Calculated properties

With r²SCAN, we obtain for Al2PAs (I-42d) (remark: doubtful) an electron band mass of 0.32 m_e.
Calculations on Cd$_4$ZnSe$_2$Te$_3$ (Imm2) with r2SCAN+rVV10 yield an electron band mass of 0.09 m_e.
Calculations on MgCd$_3$Se$_3$S (R3m) with r2SCAN+D3(BJ)-ATM yield an electron band mass of 0.15 m_e.
With mTASK, we obtain for SrTlAlTeSe$_3$ (Aem2) an electron band mass of 0.17 m_e.